{"compound": "4H-silicon carbide", "space_group": "P6_3mc", "system": "C_Si-B_Si associate, 4H polytype, charge 0, spin 1/2, on the quasi-cubic site of Si and the quasi-cubic site of Si, about C1 symmetry, nucleus: Si with 4 C at 1.87 to 1.90 Å, 1.9 Å from the atom with the most spin", "method": "r2SCAN on HSE06 geometries", "remark": "the isotropic part lacks core polarization", "isotropic ²⁹Si hyperfine coupling a [MHz]": 33.1, "axial ²⁹Si hyperfine coupling b (A∥ = a + 2b) [MHz]": 0.64}